1. FeNi₁₁Al₄ in I4/mmm, tetragonal, H at an interstitial site: r2SCAN binding energy Eb of one inserted H atom 0.30 eV, relaxation volume of one H interstitial 1.9 Å³, change in total magnetic moment of the cell on adding one H atom -0.69 Bohr magnetons, net magnetic moment reduction caused by one added H atom 0.69 Bohr magnetons
2. MgHf₂TiN₄ in P4/mmm, tetragonal, H at an interstitial site: OFR2 (remark: in a cell of 16 atoms) binding energy Eb of one inserted H atom -1.72 eV, relaxation volume of one H interstitial 3.2 Å³
3. Yb₆Nb₁₃C₁₈ in R-3, rhombohedral, H at an interstitial site: LDA binding energy Eb of one inserted H atom 1.65 eV, relaxation volume of one H interstitial 0.4 Å³, change in total magnetic moment of the cell on adding one H atom 0.00 Bohr magnetons
4. LiB₆C in Immm, orthorhombic, H at an interstitial site: r2SCAN binding energy Eb of one inserted H atom -2.07 eV, relaxation volume of one H interstitial 7.3 Å³, change in total magnetic moment of the cell on adding one H atom 1 Bohr magnetons
5. ErScNi in Pm, monoclinic, H at an interstitial site: r2SCAN (remark: 4f moments left out) binding energy Eb of one inserted H atom 0.90 eV, relaxation volume of one H interstitial 1.4 Å³, change in total magnetic moment of the cell on adding one H atom 0.00 Bohr magnetons
6. NiPd₄Pt₂ in I4/mmm, tetragonal, H at an interstitial site: r2SCAN binding energy Eb of one inserted H atom 0.04 eV, relaxation volume of one H interstitial 2.3 Å³, change in total magnetic moment of the cell on adding one H atom -1.18 Bohr magnetons, net magnetic moment reduction caused by one added H atom 1.18 Bohr magnetons
7. W₃TcSi₈ in P4/mmm, tetragonal, H at an interstitial site: r2SCAN binding energy Eb of one inserted H atom -1.88 eV, relaxation volume of one H interstitial 3.9 Å³, change in total magnetic moment of the cell on adding one H atom 0.00 Bohr magnetons
8. PrAu₂Ga₂ in P4/nmm, tetragonal, H at an interstitial site: r2SCAN (remark: 4f moments left out) binding energy Eb of one inserted H atom -0.25 eV, relaxation volume of one H interstitial 2.5 Å³, change in total magnetic moment of the cell on adding one H atom 0.00 Bohr magnetons
9. TiCuGaGe in Pmmm, orthorhombic, H at an interstitial site: r2SCAN binding energy Eb of one inserted H atom -0.77 eV, relaxation volume of one H interstitial 4.7 Å³, change in total magnetic moment of the cell on adding one H atom 0.00 Bohr magnetons
10. Ca₆Mg₂₃ in Fm-3m, cubic, H at an interstitial site: r2SCAN binding energy Eb of one inserted H atom 0.57 eV, relaxation volume of one H interstitial -10.0 Å³, change in total magnetic moment of the cell on adding one H atom 0.00 Bohr magnetons
11. C14 YMg2 in P63/mmc, interstitial H: r2SCAN (remark: in a cell of 12 atoms) binding energy Eb of one inserted H atom 0.58 eV, relaxation volume of one H interstitial 1.3 Å³
12. SrAl12O19 in P63/mmc, interstitial H: r2SCAN binding energy Eb of one inserted H atom -3.40 eV, relaxation volume of one H interstitial 6.0 Å³, change in total magnetic moment of the cell on adding one H atom 1 Bohr magnetons
13. hexagonal Fe₃Sn, H at an interstitial site: r2SCAN (remark: in a cell of 16 atoms) binding energy Eb of one inserted H atom -0.10 eV, relaxation volume of one H interstitial 2.5 Å³
14. W26C27 in P-6m2, interstitial H: r2SCAN binding energy Eb of one inserted H atom 0.36 eV, relaxation volume of one H interstitial 1.3 Å³, change in total magnetic moment of the cell on adding one H atom 0.00 Bohr magnetons
15. LaCo₁₂B₆ in R-3m, rhombohedral, H at an interstitial site: r2SCAN binding energy Eb of one inserted H atom 0.11 eV, relaxation volume of one H interstitial 2.0 Å³, change in total magnetic moment of the cell on adding one H atom -0.21 Bohr magnetons, net magnetic moment reduction caused by one added H atom 0.21 Bohr magnetons
16. Fe6Ga in R-3m, interstitial H: r2SCAN binding energy Eb of one inserted H atom -0.14 eV, relaxation volume of one H interstitial 3.2 Å³, change in total magnetic moment of the cell on adding one H atom 0.30 Bohr magnetons, net magnetic moment reduction caused by one added H atom -0.30 Bohr magnetons
17. Cr₃MnFe₄Al₈Si₈ in Cmm2, orthorhombic, H at an interstitial site: r2SCAN binding energy Eb of one inserted H atom -0.61 eV, relaxation volume of one H interstitial 4.5 Å³, change in total magnetic moment of the cell on adding one H atom 1 Bohr magnetons
18. Ni2Pd4Pt3 in I4/mmm, interstitial H: r2SCAN binding energy Eb of one inserted H atom 0.08 eV, relaxation volume of one H interstitial 3.6 Å³, change in total magnetic moment of the cell on adding one H atom -1.2 Bohr magnetons, net magnetic moment reduction caused by one added H atom 1.20 Bohr magnetons
19. K₃Au₂In₅ in Ibam, orthorhombic, H at an interstitial site: r2SCAN (remark: in a cell of 20 atoms) binding energy Eb of one inserted H atom -0.12 eV, relaxation volume of one H interstitial -2.0 Å³
20. alpha-tungsten silicide, H at an interstitial site: r2SCAN binding energy Eb of one inserted H atom -1.52 eV, relaxation volume of one H interstitial 3.0 Å³
21. BeGa2SiN4 in I-4, interstitial H: r2SCAN binding energy Eb of one inserted H atom -3.06 eV, relaxation volume of one H interstitial 6.5 Å³, change in total magnetic moment of the cell on adding one H atom 1 Bohr magnetons
22. Co₆GaB₂ in Immm, orthorhombic, H at an interstitial site: r2SCAN binding energy Eb of one inserted H atom -0.03 eV, relaxation volume of one H interstitial 1.8 Å³, change in total magnetic moment of the cell on adding one H atom -0.35 Bohr magnetons, net magnetic moment reduction caused by one added H atom 0.35 Bohr magnetons
23. Ca₅Pd₂ in C2/c, monoclinic, H at an interstitial site: r2SCAN binding energy Eb of one inserted H atom 0.72 eV, relaxation volume of one H interstitial -8.1 Å³, change in total magnetic moment of the cell on adding one H atom 0.00 Bohr magnetons
24. CrB-type nickel monoboride, H at an interstitial site: revTPSS (remark: in a cell of 16 atoms) binding energy Eb of one inserted H atom -1.70 eV, relaxation volume of one H interstitial 3.3 Å³
25. tetragonal Ni₁₂P₅, H at an interstitial site: r2SCAN (remark: in a cell of 17 atoms) binding energy Eb of one inserted H atom -0.70 eV, relaxation volume of one H interstitial 5.7 Å³
26. LaRu₂SiN in Cmcm, orthorhombic, H at an interstitial site: r2SCAN binding energy Eb of one inserted H atom -0.31 eV, relaxation volume of one H interstitial 2.3 Å³, change in total magnetic moment of the cell on adding one H atom 0.00 Bohr magnetons
27. CaEr₄Sb₄Te in I4/mmm, tetragonal, H at an interstitial site: r2SCAN (remark: in a cell of 20 atoms) binding energy Eb of one inserted H atom -1.05 eV, relaxation volume of one H interstitial 1.1 Å³
28. V₂WC₃ in Immm, orthorhombic, H at an interstitial site: r2SCAN (remark: in a cell of 12 atoms) binding energy Eb of one inserted H atom -1.47 eV, relaxation volume of one H interstitial 6.4 Å³
29. NiCu₂Al₃ in R3m, rhombohedral, H at an interstitial site: r2SCAN binding energy Eb of one inserted H atom -0.34 eV, relaxation volume of one H interstitial 2.3 Å³, change in total magnetic moment of the cell on adding one H atom 0.00 Bohr magnetons
30. YMgB5O10 in P21/c, interstitial H: r2SCAN binding energy Eb of one inserted H atom -2.74 eV, relaxation volume of one H interstitial 1.8 Å³, change in total magnetic moment of the cell on adding one H atom 1 Bohr magnetons
31. ordered Sr₀.₇₅Ca₀.₂₅Bi₃ in P4/mmm, tetragonal, H at an interstitial site: r²SCAN+rVV10 binding energy Eb of one inserted H atom -0.71 eV, relaxation volume of one H interstitial 8.8 Å³, change in total magnetic moment of the cell on adding one H atom 0.00 Bohr magnetons
32. Ca₂Pt in Pnma, orthorhombic, H at an interstitial site: r2SCAN binding energy Eb of one inserted H atom 0.38 eV, relaxation volume of one H interstitial 1.6 Å³, change in total magnetic moment of the cell on adding one H atom 0.00 Bohr magnetons